Computed values

A (001) slab of Ti2YLaO5S2 (P4/nmm, no. 129) was studied in DFT-r2SCAN, where its γ_surf equals 0.26 J/m².
Within r2SCAN+rVV10, a (311) slab of GaZn2Pt3 (Pmmm, no. 47) is found to have a γ_surf of 1.55 J/m².
A (110) slab of Co4Fe3Sc (Im-3m, no. 229) was studied in DFT-r2SCAN, where its γ_surf equals 2.30 J/m².
Within DFT-r2SCAN, a (110) slab of Sn4Ga12ZnBa4P6 (I-43m, no. 217) is found to have a γ_surf of 0.64 J/m².
A (105) slab of Rb4O (I4/mmm, no. 139) was studied in r2SCAN+rVV10, where its γ_surf equals 0.16 J/m².
Within DFT-r2SCAN, a (111) slab of pyrochlore Sn2Bi2O7 (Fd-3m, no. 227) (remark: may be polar) is found to have a γ_surf of 1.31 J/m².
A (01-14) slab of Sn3PtSe4S4 (P-3m1, no. 164) was studied in r2SCAN+rVV10, where its γ_surf equals 0.58 J/m².
The (100) surface of Sn5O6 (P21/c) was studied in r2SCAN+rVV10, where its γ_surf equals 0.21 J/m².
The (110) surface of MgBeS2 (Pna21) was studied in DFT-r2SCAN, where its γ_surf equals 0.55 J/m².
A (0001) slab of Ti3CuS6 (R-3, no. 148) (another termination) was studied in DFT-r2SCAN, where its γ_surf equals 0.35 J/m².
Within DFT-r2SCAN, a (11-21) slab of Nb3ZrO6 (P6322, no. 182) is found to have a γ_surf of 1.56 J/m².
A (010) slab of Ge5S18 (P2, no. 3) was studied in r2SCAN+rVV10, where its γ_surf equals 0.10 J/m².
The (001) surface of Zr9S2 (P21/c) was studied in DFT-r2SCAN (remark: perhaps lowered by a distortion), where its γ_surf equals 1.48 J/m².
A (001) slab of Li5Te4I (I4/mmm, no. 139) was studied in r2SCAN+rVV10 (remark: perhaps lowered by a distortion), where its γ_surf equals 0.20 J/m².
Within DFT-r2SCAN, a (0001) slab of NbZrYB6 (P6mm, no. 183) is found to have a γ_surf of 2.79 J/m².
Within DFT-r2SCAN, a (10-11) slab of AlTiOs2 (P63/mmc, no. 194) is found to have a γ_surf of 2.12 J/m².